Simulation summary

[DFT (r2SCAN)] LuCuAs₂ in P4/nmm: volume = 18 Å³ per atom
[DFT-PBEsol] NaTc₃Rh₃P₄ in P6̄m2: volume = 14 Å³ per atom
[BEEF-vdW] IrPd₂Zn₃ in Cmmm: volume = 14 Å³ per atom
[DFT (r2SCAN)] Zr₂Sn in I4/mmm: volume = 23 Å³ per atom